When the (Si(B)–O(N)) defect complex in h-BN [#194] (measured cell parameters, net charge +1, electron spin 1/2, defect symmetry close to Cs) is calculated with r2SCAN on HSE06 geometries, the summed spin population Σρ(B) is 0.08 electrons, the summed spin population Σρ(N) is 0.27 electrons, the summed spin population Σρ(O) is 0.07 electrons and the summed spin population Σρ(Si) is 0.58 electrons.